Simulation summary

## cubic PtCu3Al4 (space group Im-3m, #229)
EAM (force field) results
volume: 13.6 Å³/atom

## tetragonal La2Cu3AlSn4 (space group P-4m2, #115)
PBEsol results
density of states within about 0.2 eV of the Fermi level: 0.240 states/eV per atom

## tetragonal MgBeGe2P4 (space group I-4, #82), using the MgBeSi2P4 cell parameters
PBEsol0 results
calculated smallest direct gap: 2.364 eV

## La8Sb2Te4SeS (space group C2/m)
HSE06 results
volume: 32.2 Å³/atom

## triclinic C8H10N14O4 (space group P-1, #2)
r2SCAN+D4 results
calculated smallest direct gap: 2.373 eV

## monoclinic Sn2CdHgS4 (space group P2/m, #10)
HSE06 results
calculated band gap: 0.00 eV

## orthorhombic sodium monoxide (space group Pnma, #62)
LAK results
median energy of the optical transitions: 7.628 eV

## monoclinic Cu3AgO4 (space group P2, #3)
MACE-MPA-0 (machine-learned potential) results
formation energy: -0.59 eV/atom